crystal  theory  interlayer distance at the interface [Å]
Co(0001)/Ta2O5(111) (B-type pentoxide type) interface  r2SCAN+rVV10  1.64
Nb(110)/CaF2(111) (fluorite type) interface  r2SCAN+rVV10  2.36